Calculations on SnPdTe3Se (P3m1) (-0.75% biaxial strain in the (0001) plane) with DFT-PBEsol yield a DOS near EF (about ±0.2 eV) of 0.469 states/eV per atom, a strain-induced change in total energy of 0.765 meV atom⁻¹ and a half-trace of the in-plane stress tensor (compression negative) of -0.654 GPa.
With DFT-PBEsol, we obtain for Nd2Ru2Al (Immm) (at 5 GPa) a cell parameter a of 4.065 Å, a lattice parameter b of 5.745 Å, a c of 8.065 Å, a density ρ of 9.128 g/cc, an average distance from each atom to its closest neighbor of 2.648 Å and an average of the 10 shortest interatomic distances from the Ru site of 2.822 Å.
With HSE06+D3(BJ), we obtain for P2Br3I3 (P-6) (at 3 GPa) a calculated VBM–CBM gap of 0.00 eV.
Calculations on MgZn4Se2Te3 (R3m) (+1% uniaxial strain along [11-20]) with DFT-r2SCAN yield a calculated direct gap Eg,dir of 1.106 eV.
Calculations on AgCuAl2S4 (I-42m) with DFT-r2SCAN yield a volume per atom of 19.6 Å³/atom.
Calculations on In6PAs5 (C222) with DFT-r2SCAN yield a longest center-to-vertex distance in the In coordination polyhedron of 2.646 Å.
Calculations on Pd4CuAgSn2 (P4/nmm) (at 8 GPa) with DFT-r2SCAN yield a volume per atom of 15.4 Å³/atom.
Calculations on Hf5C4O (Immm) with DFT-r2SCAN yield a density ρ of 12.82 g/cc, an average distance from each atom to its closest neighbor of 2.258 Å, a cell parameter a of 3.276 Å, a lattice parameter b of 4.602 Å and an average of the 6 shortest interatomic distances from the Hf site of 2.315 Å.
With rSCAN, we obtain for WHfS2Te2 (P-3m1) (on the lattice of WMoS2Te2) a DOS near EF (about ±0.4 eV) of 0.484 states/eV per atom.
With DFT-r2SCAN, we obtain for Tl2NiH4 (I4/mmm) a volume per atom of 14.3 Å³/atom.
With DFT-PBEsol, we obtain for MgTiVO4 (Cm) (remark: not the ground state) a DOS near EF (about ±0.2 eV) of 0.409 states/eV per atom, a near-EF spin polarization of 40.63 % and a largest atomic spin magnetic moment of 1.739 μB.
With B3PW91, we obtain for CuGaTeS (Cc) (-1% biaxial strain in the (001) plane) a calculated direct gap Eg,dir of 1.957 eV.
With DFT-PBEsol, we obtain for Y2TaN3O (Immm) (at 15 GPa) a volume per atom of 12.5 Å³/atom.
With mBEEF, we obtain for In2Ga3As4Sb (R3m) a calculated VBM–CBM gap of 0.00 eV.
Calculations on In3GaAl2As6 (Cm) (+2.4% biaxial strain in the (001) plane) with TASK yield a photon energy at which the absorption coefficient reaches 10 μm⁻¹ of 2.447 eV, a reflectance at 589 nm of 29.11 %, a n at 589 nm of 3.328, a k at 589 nm of 0.223, a n at 193 nm of 1.966 and a k at 193 nm of 2.357.
Calculations on V2MoZrN4 (P-6m2) with PBEsol+DMFT yield a calculated VBM–CBM gap of 0.00 eV.